| formula | symmetry | method | result |
|---|---|---|---|
| TlNi<sub>2</sub>IrO<sub>6</sub> | R3 | r2SCAN+U | site moments (Ir) -0.76 μB |
| UCs2I4Br2 | P-1, #2 | r2SCAN+U | site moments (U) 1.95 μB; site moments (Br) -0.03 μB |